DFT results

Formula & Space group & Case & Theory & Remark & Result \\
\hline
tetragonal In$_2$GeS & I$\bar{4}$2d & (102) slab & r2SCAN+rVV10 & - & specific surface energy 0.67 J/m² \\
tetragonal RuFeY$_2$ & I4/mmm & double counting: fixed, bands: r2scan, kelvin: 600 & r2SCAN+DMFT at 600 K with a fixed double counting & - & proportion of states on the magnetic ions at the poorer edge of the DMFT band gap, defined as 0 if the gap is absent or set by a broad band 0.00 % \\
tetragonal PtCo$_2$Re & I$\bar{4}$m2 & - & r²SCAN & - & largest site-resolved magnetic moment 1.66 Bohr magnetons; magnetisation μ$_{0M}$ 0.00 T; modulus of the electron spin polarization P(E$_F$) 0.00 %; energy of the lowest non-ferromagnetic order relative to the ferromagnetic state -6.7 meV per magnetic atom \\
triclinic CuTiO$_5$Se & P$\bar{1}$ & - & r2SCAN+rVV10 & - & ΔE$_f$ -1.71 eV per atom \\
Zn2SnGeP4 & I-4 & - & HSE06 & - & computed direct gap E$_g$^dir 2.01 eV \\
orthorhombic Cr$_3$Ti$_2$HfGe$_3$ & Amm2 & - & PBEsol & - & net spin moment 0.40 μ_B/atom \\
tetragonal PuTh$_2$La$_2$ & I4/mmm & - & r2SCAN+rVV10 & - & net spin moment 0.00 μ_B/atom \\
monoclinic VCuRb$_2$O$_4$ & C2/c & - & r²SCAN & - & ΔE$_f$ -2.06 eV per atom \\
triclinic B$_3$NO$_6$ & P1 & start: HSE06 & derived from G0W0@HSE06 & - & one-shot GW bandgap correction ΔE$_g$ on top of HSE06 3.39 eV \\
monoclinic SnBa$_2$F$_8$ & C2/m & - & r²SCAN & the crystal is unstable & F$_2$ release energy 6.54 eV per molecule \\
orthorhombic Zr$_3$PbO$_2$ & Immm & - & r2SCAN+rVV10 & - & mean atomic volume 16.6 Å^3/atom \\
hexagonal Al$_2$Co$_2$MnB & P6$_3$/mmc & - & r²SCAN & - & net spin moment 0.77 μ_B/atom \\
monoclinic RuCa$_2$O$_5$ & C2 & - & r²SCAN & the magnetic order is undecided & largest site-resolved magnetic moment 0.95 Bohr magnetons; magnetisation μ$_{0M}$ 0.00 T; energy of the lowest non-ferromagnetic order relative to the ferromagnetic state -1 meV per magnetic atom \\
hexagonal Be$_2$CON$_2$ & P6$_3$cm & - & r2SCAN+rVV10 & - & mean atomic volume 7.3 Å^3/atom \\
PbBiIrSe4Br & C2/m & no spin & r2SCAN+rVV10 & - & mean atomic volume 26.4 Å^3/atom \\
monoclinic Y$_5$Si$_2$ & P2$_1$/m & - & r²SCAN & - & volumetric mass density 4.21 g/cm³; energy relative to competing phases 171 meV per atom; cohesive energy per atom 4.70 eV per atom; density of states at the Fermi level 0.72 per eV per atom \\